Simulation summary

BaGaO(BO3) (C2/c) by r2SCAN → volume per atom 16 Å³/atom
rhombohedral PbB2TeO6 (No. 148) by r²SCAN+rVV10 → volume per atom 13 Å³/atom